DFT results

According to DFT (r2SCAN), defect chalcopyrite Ga2MnS4 has a calculated density of 3.50 g/cm^3, a formation energy ΔE_cp relative to the most competing phases of -17 meV atom⁻¹ and a cohesive energy (E_coh) of 3.88 eV atom⁻¹. Experiment gives Ga2MnS4 (α, C2/c) a density of 3.6 g/cm³ (X-ray density).
According to DFT (PBE), Al7Ni5Sc6 [P-6, No. 174] has a volume per atom of 16 Å3/atom.
According to DFT (r2SCAN), AgAsS2 [Cc, No. 9] has a formation enthalpy of -0.1 eV atom⁻¹.
At the PBEsol+U+V level, TiTlCl3 [C2/c, No. 15] (element: Ti) shows an average Hubbard interaction ⟨U⟩ by the linear-response (LR) method of 4.99 eV, a mean extended Hubbard parameter V for metal–ligand pairs (linear response) of 0.26 eV and a PBEsol+U+V d-orbital weight at the VBM of 77 %.
According to r2SCAN+rVV10, Sr2RaSeBr4 [I4/mcm, No. 140] has a net magnetization of 0.0 μB per atom.
At the r2SCAN+rVV10 level, CrCoCsSe3 [Cmcm, No. 63] shows a net magnetization of 0.0 μB per atom.
At the hybrid DFT (HSE06) level, Sr(SeCN)2 [C2/c] shows a calculated electronic band gap of 4.4 eV.
According to r2SCAN+rVV10, Ag2GeTe3 [Cc, No. 9] has a volume per atom of 31 Å3/atom.
At the r2SCAN+U+rVV10 level, TiCo2I7 [C2/m, No. 12] shows a highest magnetic moment on any atom of 2.62 Bohr magnetons, a volume magnetization μ_0M of 0.00 T and an energy change from FM to the most stable non-FM ordering of -2 meV per magnetic atom.
At the DFT (r2SCAN) level, Cd2Cs4Br3Cl5 [Pm, No. 6] shows a formation enthalpy of -1.8 eV atom⁻¹.
At the DFT (r2SCAN) level, Ni4MgTh [F-43m, No. 216] shows a calculated density of 9.33 g/cm^3, a formation energy ΔE_cp relative to the most competing phases of -27 meV atom⁻¹, a cohesive energy (E_coh) of 4.73 eV atom⁻¹ and a Fermi-level density of states of 0.36 per eV per atom.
At the r2SCAN+U level, Mn2YAsF4 [Pmm2, No. 25] shows a net magnetization of 0.0 μB per atom.